Within DFT-r2SCAN, Pt2Al3(11-20) surface [P-3m1, no. 164] (film 6.3 angstroms in thickness) is found to have a mean nearest-neighbour distance of 2.504 angstrom, an extent of the slab's atomic coordinates along the surface normal of 4.254 angstrom and a shortest interatomic distance of 2.470 angstrom.

Mn-site Mg in MnNi6Sb [P-6m2, no. 187] (x_Mg = 25%) was studied in DFT-PBEsol (remark: not the ground state), where its lattice constant a equals 5.118 angstrom, its unit-cell parameter c equals 4.138 angstrom, its ⟨d⟩ from the doped site to its 12 NNs equals 2.596 angstrom and its ΔV/V (per-atom volumes) equals 0.758 %.